Simulation summary

near-interfacial oxygen vacancy in the Al2O3/GaN(0001) system, amorphous Al2O3 on GaN(000-1) (N face), interface no. 2, 1.1 Å from the interface into the Al2O3 / DFT-HSE06 (remark: one site in one model; the defect moves or rebonds away from this site; this method missed its lab check) / energy of the +1/0 transition level relative to the valence-band edge of GaN: 1.43 eV
alpha-Al2O3 (R-3c, #167), F atom occupying an O lattice site complexed with a H interstitial defect, spin-polarized, total moment 0 μB at charge state +2 and 1 μB at charge state +1, not the lowest-energy structure but a metastable one at charge state +2 / DFT-r2SCAN (remark: one charge is never the lowest (negative U); the pair isn't bound at some charges; one vibration describes it poorly; from an extrapolated curve; such barriers missed their lab check, and real ones can be far lower) / classical barrier for electron capture at charge state +2 (configuration-coordinate diagram): 0.36 eV / activation barrier for capture of an electron at charge +2, Marcus model: 0.20 eV / Marcus hole-capture barrier, q = +1: 0.01 eV
hydroxylated m-HfO2(-111), OH_t = 2.3 nm⁻² and OH_br = 2.3 nm⁻² (t = terminal, br = bridging), reaction O-H* + O-Hf(OtBu)3* → (O)2Hf(OtBu)2* + tBuOH (later ligand exchange; following O-H* + Hf(OtBu)4 → O-Hf(OtBu)3* + tBuOH; the grafted Hf is bonded to two O of the surface), surface supercell of 1.31 nm² / rev-vdW-DF2//r2SCAN+rVV10 (remark: not checked against measurements) / reaction energy including product desorption, at the best site found: 1.62 eV
TS-2 of aqueous OH⁻ attack cleaving the Ge–Ge bond in GeH2(GeH3)-GeH3, a germanium cluster model, 6 further explicit waters, etchant at 1 mol/L, direct path with no adduct; at this point: H transfer / B3LYP-D4/C-PCM / germanium–germanium separation along the bond to the leaving group: 4.243 Å / imag. freq. (abs. value): 1288 1/cm
H diffusing outward at the Pd(111) surface, 15.1 hydrogen atoms per square nanometre adsorbed (9 per cell), the most weakly bound one diffusing from its most stable site between 2.15 and 4.3 Å deep to its most stable site up to 2.15 Å deep, the others staying on the surface, tunnelling not included / r2SCAN+rVV10 + harmonic transition-state theory on rescaled rev-vdW-DF2 geometries and vibrations (remark: not checked against measurements) / log₁₀ rate constant (s⁻¹) at 200 °C: 9.7 / log₁₀ rate constant (s⁻¹) at 300 °C: 10.1 / log₁₀ rate constant (s⁻¹) at 400 °C: 10.4
quartz (O2Si) (P3221, #154), Zr atom occupying a Si lattice site complexed with a native O interstitial, N↑ − N↓ equivalent to 2 μB at q = +2 and 1 μB at q = +1 / DFT-r2SCAN (remark: it has rearranged away from the named sites; one vibration describes it poorly; such values missed their lab check) / 1D effective phonon energy ħΩ, charge +2, +2/+1 CCD: 24 meV / Huang–Rhys factor for lattice relaxation after the charge-state change +2 → +1, evaluated in charge state +1: 52 / 1D effective phonon energy ħΩ, charge +1, +2/+1 CCD: 29 meV
4H-CSi, B atom occupying a C lattice site complexed with a vanadium atom occupying a Si lattice site, charge-state-specific ground-state geometry / DFT-HSE06 (remark: not checked against measurements) / relaxation volume ΔV_rel of the 0 charge state: 5.9 Å^3 / dE_f/dε for biaxial strain in the (001) plane, tension positive, q = 0: -235 meV/% / dE_f/dε (uniaxial stress ∥ [100], tensile ε > 0, q = 0): -93 meV/%
hydrolytic Si–Si scission of SiF3-Si(SiH3)(GeH3)2, a cluster model for SiGe, in water, associative reaction in pure water with 3 more waters included explicitly / LC-ωPBE-D3(BJ)/SMD//B3LYP-D4 (remark: this method missed its lab check) / largest free energy barrier at 25 °C measured from the reactants or any preceding minimum: 91.8 kJ/mol / base-10 logarithm of the per-bond Eyring rate (s⁻¹) in neat water at 25 °C: -3.3